Computed values

formula	system	method	remark	result
amorphous-phase InGaZnO$_4$	Zn atom (bonded to 4 O; 3.12 Å from the defect) at an O vacancy (charge 0; the missing O was bonded to 2 In and 1 Zn; nearest metals Zn at 1.7 Å, In at 1.8 Å, In at 2.2 Å, Zn at 2.7 Å and Zn at 3.1 Å)	HSE06 on r²SCAN geometries	such values missed their lab check; a learned potential made the glass	C_Q (e²qQ/h) of ⁶⁷Zn -35.4 MHz
a-Ga-Zn-O (cation ratio Ga:Zn = 1:2)	Zn atom (bonded to 3 O and 1 H; to 4 O without the defect; 1.76 Å from the defect) at an O vacancy holding one H (charge -1; as H on metal; the missing O was bonded to 1 Ga and 3 Zn; nearest metals Zn at 1.5 Å, Zn at 1.6 Å, Zn at 1.8 Å, Zn at 2.0 Å and Zn at 3.3 Å)	LAK on r²SCAN geometries	such values missed their lab check; a learned potential made the glass; metals trap two of the electrons, and in HSE06 such forms are almost never as stable as charge +1	C_Q (e²qQ/h) of ⁶⁷Zn -24.0 MHz
amorphous phase of In-Ga-Zn-O with 2:1:1 cation stoichiometry	Zn atom (bonded to 4 O at 1.89 to 2.02 Å), quenched structure 5, no defects	r²SCAN	such values missed their lab check; a learned potential made the glass	C_Q (e²qQ/h) of ⁶⁷Zn 17.3 MHz; asymmetry parameter of the nuclear quadrupole interaction 0.66
amorphous phase of In-Ga-Zn-O with 4:2:3 cation stoichiometry	Zn atom (bonded to 4 O at 1.91 to 2.08 Å), quenched structure 4, no defects	r²SCAN	such values missed their lab check; a learned potential made the glass	C_Q (e²qQ/h) of ⁶⁷Zn -19.7 MHz; asymmetry parameter of the nuclear quadrupole interaction 0.29